Calculated properties

| compound | system | functional | remark | result |
|---|---|---|---|---|
| bcc Li(110)/C-type Lu2O3(110) | - | r2SCAN+rVV10 with HSE06 band edges | this method failed a lab check: a barrier's change between two metals on one substrate | electron barrier 0.86 eV; hole barrier 4.86 eV |
| Mo2B on GaAs(001) | - | r2SCAN with HSE06 band edges | this method failed its lab check | electron barrier 0.51 eV; hole barrier 0.71 eV |
| Co2Si deposited on Si(111), with Y segregation | - | r2SCAN with HSE06 band edges | this method failed its lab check | electron barrier 0.09 eV; hole barrier 1.03 eV |
| D022 NbGa3(001)/tetragonal PbTiO3(210) | - | r2SCAN+rVV10 with HSE06 band edges | this method failed a lab check: a barrier's change between two metals on one substrate | electron barrier 0.58 eV; hole barrier 2.27 eV |
| Cd(10-10)/1L MoTe2 | - | r2SCAN+rVV10 with HSE06 band edges | this method failed a lab check: a barrier's change between two contacts, against spectra | electron barrier 0.471 eV; hole barrier 0.905 eV |
| Al-doped Ti5Si3(10-11)/Si(001) interface (Al on Si site) | 1.69×10¹⁴ per cm² | r2SCAN | another sort of site lies lower; a nearly equal site gives another shift; an idealized interface; this method failed its lab check | electron barrier 0.50 eV; hole barrier 0.28 eV |
| Pm-3n Nb3Te(110) on F-43m TiCoSb(110) | - | r2SCAN+rVV10 with HSE06 band edges | this method failed a lab check: a barrier's change between two metals on one substrate | electron barrier 0.54 eV; hole barrier 0.86 eV |
| Zr2Ag on ZnO(10-10) | - | r2SCAN with HSE06 band edges | this method failed its lab check | electron barrier -0.35 eV; hole barrier 2.85 eV |
| Cu(001) on GeO2(100) (rutile structure) | - | r2SCAN+rVV10 with HSE06 band edges | - | electron barrier 0.55 eV |
| Nb3In deposited on diamond(111) | - | r2SCAN with HSE06 band edges | this method failed its lab check | electron barrier 4.00 eV; hole barrier 1.29 eV |
| Ti3Pd5 deposited on InGaP2(001) | - | r2SCAN with HSE06 band edges | this method failed its lab check | electron barrier 0.72 eV; hole barrier 1.01 eV |
| Lu3Si5 deposited on Si(100), with As segregation | - | r2SCAN with HSE06 band edges | this method failed its lab check | electron barrier 0.03 eV; hole barrier 1.09 eV |
| interface between RuAl(110) and LiF(110) | - | r2SCAN+rVV10 with HSE06 band edges | - | electron barrier 5.57 eV |
| Ni3B deposited on H-terminated diamond(111) | - | r2SCAN with HSE06 band edges | this method failed its lab check | electron barrier 4.05 eV; hole barrier 1.25 eV |
| BePd on 3C-SiC(110) | - | r2SCAN with HSE06 band edges | this method failed its lab check | electron barrier 0.69 eV; hole barrier 1.54 eV |
| I4/mcm Mo5Si3(110) on Pbcn AlTaO4(010) | - | r2SCAN+rVV10 with HSE06 band edges | this method failed a lab check: a barrier's change between two metals on one substrate | electron barrier 0.66 eV; hole barrier 4.32 eV |
| NiAl deposited on diamond(110) | - | r2SCAN with HSE06 band edges | this method failed its lab check | electron barrier 4.11 eV; hole barrier 1.19 eV |
| Fe(110) on La2O3(0001) (A-type sesquioxide structure) | - | r2SCAN+rVV10 with HSE06 band edges | - | electron barrier 1.27 eV |
| NbPd3 deposited on AlAs(001) | - | r2SCAN with HSE06 band edges | this method failed its lab check | electron barrier 0.94 eV; hole barrier 1.06 eV |
| monolayer GeS on Pt3Sn(111) | - | r2SCAN+rVV10 with HSE06 band edges | the sheet didn't stay whole; this method failed a lab check: a barrier's change between two contacts, against spectra | electron barrier 1.117 eV; hole barrier 1.282 eV |
| TaC deposited on 3C-SiC(110) | - | r2SCAN with HSE06 band edges | this method failed its lab check | electron barrier 0.34 eV; hole barrier 1.88 eV |
| GdB2 on Ge(001) | - | r2SCAN with HSE06 band edges | this method failed its lab check; 4f levels left out | electron barrier 0.18 eV; hole barrier 0.47 eV |
| P63/m Nb3S4(10-10) on Pa-3 PtP2(110) | - | r2SCAN+rVV10 with HSE06 band edges | this method failed a lab check: a barrier's change between two metals on one substrate | electron barrier 0.94 eV; hole barrier 0.82 eV |
| W(111)/1L InSe | - | r2SCAN+rVV10 with HSE06 band edges | the sheet didn't stay whole; this method failed a lab check: a barrier's change between two contacts, against spectra | electron barrier 0.949 eV; hole barrier 1.463 eV |